First-principles data

ωB97M-V//ωB97X-D3(BJ) gives the gas-phase dissociation HfCp2Br2 → HfCpBr2 + Cp (remark: not checked against measurements) a D_0 of 4.02 eV.